HSE06 hybrid DFT gives Pt2Pd4Ge3 (Amm2, orthorhombic) (remark: doubtful: the cell and its end members may not have kept one structure) an excess enthalpy over a mechanical mixture of P-62m Pt2Ge and P-62m Pd2Ge of -36.79 meV per atom.